HSE06 at r2SCAN's lattice predicts that N on P's site next to a vacancy of Ga in zinc-blende GaP [F-43m] (charge -1, C3v symmetry) (remark: the cell may be too small) has an average distance between the defect N and its 3 neighbouring Ga atoms in a supercell of 64 lattice sites sampled at a single k-point of 1.904 Å.

HSE06 at r2SCAN's lattice gives N on As's site next to Sn on Ga's site in zinc-blende GaAs [F-43m] (charge 0, C3v symmetry) an average distance between the defect N and its 3 neighbouring Ga atoms in a supercell of 64 lattice sites sampled at a single k-point of 2.032 Å.